Simulation summary

r2SCAN+rVV10 run on Co7Ag [Fm-3m] finished: V/N = 11.5 Å3/atom
vdW-DF3-opt1 run on tetragonal dimolybdenum boride, +1% uniaxial strain along [001] finished: N(E) within ~0.2 eV of E_F = 0.703 states/eV per atom